Computed values

At the HSE06 level, the (010) surface of Cs₃NaPt₂(CN)₈·3H₂O (C2/c) (top layer Pt₂C₈N₆, then 2 N, from the bulk band edges) shows an EA of 3.78 eV.

At the r2SCAN with HSE06 band edges level, Zn on In's site in CrVO4-type InPO4 (Cmcm) (remark: further charges may be stable) shows a (0/−1) CTL above the VBM of 1.49 eV and a (0/−1) CTL below the CBM of 2.97 eV.

According to r2SCAN with HSE06 band edges, substitutional fluorine on the sulfur site in BaCu₆Ge₂S₈ (Pbcm) (site 4d at 0.42 0.77 0.25, in the growth that favours it most) has a defect formation energy at mid-gap of 1.44 eV.

According to r2SCAN with HSE06 band edges, gallium on the nitrogen site in Mg₂GaPN₄ (Pmn2₁) (site 4b at 0.22 0.81 0.09) (remark: further charges may be stable) has a (+2/+1) CTL above the VBM of 1.46 eV, a (+2/+1) CTL below the CBM of 2.59 eV, a (+1/0) CTL above the VBM of 2.33 eV, a (+1/0) CTL below the CBM of 1.72 eV, a (0/−1) CTL above the VBM of 2.94 eV and a (0/−1) CTL below the CBM of 1.11 eV.

At the HSE06 level, the (102) surface of Ca₂FeO₃Cl (P4/nmm) (top layer a half layer of Cl, then O, Fe, Ca, O, O, Cl, Ca, Ca, a half layer of Cl and O, from the bulk band edges) shows an EA of 2.70 eV.

At the r2SCAN+rVV10 level, the (100) surface of C₂H₅AgN₂O₅ (P2₁/c) (top layer H (out of CH₂), then H, H, C, N, O, CH (out of CH₂) and H) shows a height of occupied surface states above the valence-band maximum (VBM) of 0.13 eV, an offset of the empty surface band minimum below the bulk CBM of 0.20 eV and an azimuthally averaged tensile surface stress of 0.2 N/m.

At the r2SCAN level, the (210) surface of TaCoSi (Pnma) (top layer Si, then Ta) shows a surface energy per unit area of 2.76 J/m2.

According to r2SCAN+rVV10, the (101) surface of Ba4P2O (I4/mmm) (ending in Ba over P, from the bulk band edges) has an ionization potential of 2.21 eV.

According to r2SCAN with HSE06 band edges, substitutional nitrogen on the selenium site in ordered ZnSe₀.₇₅S₀.₂₅ (P-43m) has a (0/−1) CTL above the VBM of 0.12 eV and a (0/−1) CTL below the CBM of 2.46 eV.

According to r2SCAN+rVV10, the (100) surface of Sr₅In₂P₆ (Pbam) (top layer P, then Sr, from the bulk band edges) has an ionization potential of 3.57 eV.

At the r2SCAN level, the B–Ta antisite pair in zircon-type TaBO₄ (charge: 0) (remark: ends as another defect, in which an exchanged atom lies far from the site that it was given) shows a formation energy of a pair of neighbouring anti-site defects of 6.86 eV.

At the HSE06 level, a random alloy of Si0.967Sn0.033 (Fd-3m) shows a calculated energy gap including spin-orbit interaction of 1.07 eV.

According to HSE06, the (110) surface of PtIn₆Ga₂O₈ (Fm-3m) (top layer a half layer of In, then 2 O, from the bulk band edges) has an ionization potential of 4.89 eV.

According to r2SCAN, an isolated Fe impurity in YB₆ (Pm-3m) (remark: it replaces Y) has a ΔH_soln (at solute saturation) of 1.73 eV, a ΔV of 3.6 Å³ per solute atom and a magnetic moment m of the solute of 2.8 μB.

At the HSE06 level, the (102) surface of ordered Mg₀.₂₅Hg₀.₂₅Zn₀.₅S (I-42m) (top layer MgHgZn₂S₄, then MgHgZn₂S₄, from the bulk band edges) shows an EA of 4.01 eV.

At the r2SCAN level, the Ga–Pd antisite pair in FeSi-type PdGa (charge: 0) shows a formation energy of a pair of neighbouring anti-site defects of 1.94 eV.

At the HSE06 level, a neutral Br vacancy in RbBr (rock-salt, charge 0, unpaired electrons: 1) (remark: this method missed its lab check) shows a formation energy with respect to 1/2 Br₂ in the gas phase of 4.26 eV.

At the r2SCAN level, the (011) surface of VFe₂B₄ (Immm) (top layer Fe, then B) shows a work function of 4.42 eV.

According to r2SCAN, substitutional germanium on the zirconium site next to interstitial fluorine in monoclinic ZrO₂ (P2₁/c) (remark: Ge_Zr–F_i can rearrange into a lower defect) has a (0/−1) CTL above the VBM of 0.94 eV and a (−1/−3) CTL above the VBM of 3.19 eV.

According to r2SCAN with HSE06 band edges, substitutional yttrium on the strontium site in Sr₃O(CO₄) (I4/mcm) (site 8h at 0.18 0.68 0) has a (+1/0) CTL above the VBM of 5.38 eV, a (+1/0) CTL below the CBM of 1.20 eV, a (0/−1) CTL above the VBM of 6.21 eV and a (0/−1) CTL below the CBM of 0.37 eV.

At the r2SCAN level, the (100) surface of Y2CrS4 (Pca21) (ending in S over 2 S) shows a surface energy per unit area of 0.99 J/m2.

According to HSE06, the (110) surface of Ca₃AsBr₃ (Pm-3m) (top layer a half layer of Ca₂Br₂, then CaAsBr, from the bulk band edges) has an ionization potential of 3.76 eV.

According to r2SCAN, the (100) surface of Ru4Si3 (Pnma) (ending in Ru (out of Ru2Si2) over RuSi (out of Ru3Si), 2 Ru (out of Ru3Si), Si, RuSi2 (out of Ru2Si2) and Si) has a surface energy per unit area of 2.51 J/m2.

At the r2SCAN with HSE06 band edges level, Te on As's site in RhAs2 (P21/c) (site 4e at 0.34 0.63 0.13, in the growth that favours it most) (remark: further charges may be stable) shows a formation energy (charge +1, Fermi level at VBM) of 0.04 eV and a formation energy (charge 0, Fermi level at VBM) of 0.75 eV.

According to r2SCAN, the (30-1) surface of Cu2B2SeS3 (C2) (ending in S over Cu, from the bulk band edges) has an EA of 3.47 eV.

According to r2SCAN with HSE06 band edges, O vacancy in delafossite AgAlO2 (R-3m) (remark: further charges may be stable) has a ZPL position for hole capture by a center of charge 0 of 1.63 eV, a relaxation energy for hole capture in charge state 0 of 0.49 eV, an avg. phonon energy (h⁺ capture at q = 0) of 43 meV, a lower bound on the Huang–Rhys factor S for hole capture in charge state 0 of 11.4, a ΔEb (classical, nonradiative hole capture, q = 0) of 0.66 eV and a peak photon energy emitted if hole capture by the 0 charge state is radiative of 1.14 eV.

At the r2SCAN level, the neutral rhodium vacancy in RhPSe (P2₁3) (Rh-rich) shows an E_form of 4.86 eV.

According to HSE06, the (100) surface of C7H9Cl4Hg2NO (P-1) (ending in H2Cl over CCl, H, C, C, N and Hg2C3H3, from the bulk band edges) has an ionization potential of 7.73 eV.

According to HSE06, a random substitutional alloy of (SbₓRh₁₋ₓ)₂Se₃ (x = 0.9585) (Pnma) has a calculated E_gap of 1.25 eV.

According to r2SCAN with HSE06 band edges, substitutional nitrogen on the oxygen site in fergusonite YTaO₄ (C2/c) (site 8f at 0.24 0.47 0.21, in the growth that favours it most) has a defect formation energy at mid-gap of 1.40 eV.

According to r2SCAN, the (10-10) surface of LaPd5 (P6/mmm) (ending in Pd over 2 Pd) has a work function of 5.24 eV.

According to r2SCAN+rVV10 with HSE06 band edges, substitutional nitrogen on the selenium site in AgMg₂InSe₄ (Cm) (site 2a at 0.19 0 0.2, in the growth that favours it most) has a formation energy (charge 0, Fermi level at VBM) of 3.54 eV and a formation energy (charge -1, Fermi level at VBM) of 3.66 eV.